With r2SCAN+rVV10, we obtain for R-3m MoB2(01-12) on Im-3m Nb(110) a work of separation of 5.14 J/m^2, a shortest interatomic distance across the interface of 2.29 Å and a ΔΦ (MoB₂ relative to Nb) of -0.40 eV. With r2SCAN+rVV10, we obtain for the Fm-3m MgO (100)/P-43n Ag₃PO₄ (100) interface a work of separation of 0.96 J/m^2, a shortest interatomic distance across the interface of 2.11 Å and an interfacial dipole energy of -0.27 eV.